Calculated properties

Crystal; Space group; Method; Cell volume per atom [Å³ per atom]
tetragonal Sr₂H₂BrCl; P4mm; rev-vdW-DF2; 20.7